{"formula": "BeHg3SeTe3", "sg": "R3m", "xc": "DFT (r2SCAN)", "E_f [eV atom⁻¹]": -0.21}
{"formula": "W2GeC", "sg": "P63/mmc", "xc": "DFT (r2SCAN)", "E_f [eV atom⁻¹]": 0.18}
{"formula": "InGaAl2N3As", "sg": "Pm", "xc": "hybrid DFT (HSE06)", "E_f [eV atom⁻¹]": -0.36}
{"formula": "Cs2PdSe2", "sg": "Immm", "xc": "r²SCAN+D3(BJ)-ATM", "E_f [eV atom⁻¹]": -1.07}
{"formula": "LiAgIn2Te4", "sg": "I-4", "xc": "DFT (r2SCAN)", "E_f [eV atom⁻¹]": -0.58}
{"formula": "HfAuIn", "sg": "F-43m", "xc": "optB86b-vdW", "remark": "doubtful: it includes the strain energy of another functional's geometry", "E_f [eV atom⁻¹]": -0.39}
{"formula": "In2GaAlSb4", "sg": "Cm", "xc": "r²SCAN+D3(BJ)", "remark": "doubtful: it includes the strain energy of another functional's geometry", "E_f [eV atom⁻¹]": -0.19}
{"formula": "Ba2NiGe", "sg": "R3m", "xc": "DFT (r2SCAN)", "E_f [eV atom⁻¹]": -0.40}
{"formula": "SbGa4As5", "sg": "R3m", "xc": "DFT (r2SCAN)", "E_f [eV atom⁻¹]": -0.24}
{"formula": "Y2S3", "sg": "C2/m", "xc": "WC", "remark": "doubtful: it includes the strain energy of another functional's geometry", "E_f [eV atom⁻¹]": -2.14, "lab value": "Y2S3 (P21/m): formation enthalpy -1180 kJ/mol, or -2.446 eV/atom (298 K)"}
{"formula": "Mo6GaSb", "sg": "Pm-3", "xc": "DFT-LDA", "E_f [eV atom⁻¹]": -0.08}
{"formula": "Ta3Ga4", "sg": "Immm", "xc": "r²SCAN+SOC", "E_f [eV atom⁻¹]": -0.10}
{"formula": "SrMg2P2", "sg": "P-3m1", "xc": "DFT (PBEsol)", "E_f [eV atom⁻¹]": -0.98}
{"formula": "Sn3Ge3Si2", "sg": "P3m1", "xc": "r²SCAN+SOC", "E_f [eV atom⁻¹]": 0.10}
{"formula": "YInSe2", "sg": "R-3m", "xc": "WC", "E_f [eV atom⁻¹]": -1.30}
{"formula": "WMo3S8", "sg": "P-6m2", "xc": "vdW-DF3-opt1", "E_f [eV atom⁻¹]": -1.06}
{"formula": "Rh10ZnCd", "sg": "I4/mmm", "xc": "PET-OMat-S (machine-learned potential)", "E_f [eV atom⁻¹]": -0.02}
{"formula": "ScZr2Zn6", "sg": "P6/mmm", "xc": "AM05", "remark": "doubtful: it includes the strain energy of another functional's geometry", "E_f [eV atom⁻¹]": -0.33}
{"formula": "HfNb2C2", "sg": "Immm", "xc": "hybrid DFT (HSE06)", "E_f [eV atom⁻¹]": -0.81}
{"formula": "CuIn3Sb2S2", "sg": "P-4m2", "xc": "DFT (PBEsol)", "E_f [eV atom⁻¹]": -0.21}
{"formula": "Li2Cu2TiS4", "sg": "I-42m", "xc": "hybrid DFT (HSE06)", "E_f [eV atom⁻¹]": -1.14}
{"formula": "Ga4P3Sb", "sg": "R3m", "xc": "DFT (PBEsol)", "E_f [eV atom⁻¹]": -0.28}
{"formula": "CuPt", "sg": "Pmma", "xc": "DFT (PBEsol)", "E_f [eV atom⁻¹]": -0.09}
{"formula": "Ag2S3", "sg": "Fdd2", "xc": "DFT (PBEsol)", "E_f [eV atom⁻¹]": 0.03}
{"formula": "LaYSeP", "sg": "R3m", "xc": "PET-MAD-S 1.6 (machine-learned potential)", "E_f [eV atom⁻¹]": -2.07}
{"formula": "W2SnP", "sg": "P4mm", "xc": "RPA@r²SCAN", "E_f [eV atom⁻¹]": 0.04}
{"formula": "TaTi5C3", "sg": "P31m", "xc": "DFT (r2SCAN)", "E_f [eV atom⁻¹]": -0.74}
{"formula": "V5Os", "sg": "Cmmm", "xc": "MACE-MPA-0 (machine-learned potential)", "E_f [eV atom⁻¹]": -0.27}
{"formula": "Sc3Ir2Ni", "sg": "Cmmm", "xc": "DFT (PBEsol)", "E_f [eV atom⁻¹]": -0.84}
{"formula": "In4PAsSb2", "sg": "R3m", "xc": "DFT (r2SCAN)", "E_f [eV atom⁻¹]": -0.27}
{"formula": "Mg4Rh3Cu", "sg": "R-3m", "xc": "BEEF-vdW", "E_f [eV atom⁻¹]": -0.45}
{"formula": "Sn3Ge3C4", "sg": "R3m", "xc": "DFT (PBEsol)", "E_f [eV atom⁻¹]": 0.85}